Simulation summary

Formula & System & Theory & Remark & Result \\
\hline
clean Si(100)-p(2×2) asymmetric-dimer surface after addition of 13.5 F/nm² & one impact of a neutral 15 eV Ar atom, along the surface normal, aiming point 0.1 Å from the uppermost Si atom, trajectory missing F 0.8 Å above the top by 1.30 Å and F 0.6 Å above the top by 1.50 Å, 0 K slab, depth d > 0 below the host's highest atom, d < 0 above it & r2SCAN molecular dynamics & the total energy wasn't well conserved; one trajectory, not a mean & Ek(projectile) at t = 75.4 fs 1.72 eV; Ek(projectile) at t = 96.4 fs 1.85 eV; Ek(projectile) at t = 117.4 fs 1.86 eV \\
bare monoclinic HfO2(-111) & one impact of a neutral 25 eV F atom, incident along the normal, aimed at a point 0.1 Å from the highest Hf atom, on a line that passes 1.69 Å from O at the top and 0.10 Å from Hf 0.9 Å below the top, slab at 0 K, depths below the host's highest atom, negative above it & r2SCAN molecular dynamics & the pseudopotentials make the closest collision's repulsion too high; the total energy wasn't well conserved; one trajectory, not a mean & Ek(projectile) at t = 23.9 fs 16.64 eV; Ek(projectile) at t = 28.7 fs 16.42 eV; Ek(projectile) at t = 33.6 fs 15.51 eV; Ek(projectile) at t = 38.7 fs 15.20 eV \\